Simulation summary

Crystal	System	Functional	Remark	Result
3.0×10²¹ cm⁻³ P-doped SiC (polytype 4H, P63mc, Si-site dopant fraction 6.25%)	r2SCAN cell dimensions of the dopant-free crystal, periodic neutral dopants, k site 4-fold coordinated by C, local point group 3m, spin-orbit effects excluded	TASK on r²SCAN geometries	the same calculation in HSE06 missed its lab check; another form is close in energy, and other methods may prefer it; the Fermi level is uncertain	Fermi energy measured from the top of the valence band 3.317 eV
4H-SiC (P63mc) with N on 2.78% of the C sites (1.3×10²¹ cm⁻³)	periodic array of neutral dopants, site beside 4 Si (hexagonal), at the undoped r2SCAN lattice, site symmetry 3m, no spin-orbit coupling	r2SCAN	the same calculation in HSE06 missed its lab check; another form is close in energy, and other methods may prefer it	Fermi energy measured from the top of the valence band 2.947 eV; electron optical effective mass 0.463 m0; bare free-carrier plasmon energy 2.00 eV
Sb-doped Si (Fd-3m, 3.9×10²⁰ cm⁻³, 0.781 at.% substitutional Sb)	periodically doped with neutral impurities, r2SCAN cell parameters from before doping, excluding SOC	r2SCAN	the same calculation in HSE06 missed its lab check	Fermi energy measured from the top of the valence band 0.927 eV; electron optical effective mass 0.338 m0; bare free-carrier plasmon energy 1.26 eV
β-Ga2O3 (C2/m) with H on 1.11% of the O sites (6.3×10²⁰ cm⁻³)	periodic array of neutral dopants, site beside 3 Ga (1 of them tetrahedral), at the undoped r2SCAN lattice, site symmetry m, no spin-orbit coupling	r2SCAN	the same calculation in HSE06 missed its lab check; another form is close in energy, and other methods may prefer it	Fermi energy measured from the top of the valence band 3.825 eV; absorption-edge blueshift 0.869 eV; electron optical effective mass 0.408 m0; bare free-carrier plasmon energy 1.46 eV
β-Ga2O3 (C2/m) with Si on 4.17% of the Ga sites (1.6×10²¹ cm⁻³)	periodic array of neutral dopants, site beside 4 O, at the undoped r2SCAN lattice, site symmetry m, no spin-orbit coupling	r2SCAN	the same calculation in HSE06 missed its lab check	Fermi energy measured from the top of the valence band 4.290 eV; absorption-edge blueshift 1.338 eV; electron optical effective mass 0.489 m0; bare free-carrier plasmon energy 2.11 eV
Zr-substituted ZnO (P63mc, Zn-site dopant fraction 2.78%, dopant concentration 1.2×10²¹ cm⁻³)	periodically doped with neutral impurities, r2SCAN cell parameters from before doping, excluding SOC	r2SCAN	the same calculation in HSE06 missed its lab check	Fermi energy measured from the top of the valence band 2.828 eV; absorption-edge blueshift 1.809 eV; electron optical effective mass 0.575 m0; bare free-carrier plasmon energy 2.38 eV
InAs (F-43m) at 6.25% Si occupancy of the In site (1.1×10²¹ Si atoms per cm³)	periodic impurity array (q = 0), undoped r2SCAN+rVV10 latt. params., w/o SOC	LAK on r²SCAN geometries	the same calculation in HSE06 missed its lab check; the sampled k-points may miss some valleys	Fermi energy measured from the top of the valence band 1.746 eV; absorption-edge blueshift 1.264 eV; electron optical effective mass 0.281 m0; bare free-carrier plasmon energy 2.34 eV
Si3Ge:Te (P-4m2, [Te] = 2.5×10²⁰ cm⁻³, 2.08% of Ge sites)	ordered alloy, periodic dopants in charge state q = 0, undoped lattice parameters from r2SCAN, w/o SOC	r2SCAN	the same calculation in HSE06 missed its lab check; the Fermi level is uncertain; the sampled k-points may miss some valleys	Fermi energy measured from the top of the valence band 0.708 eV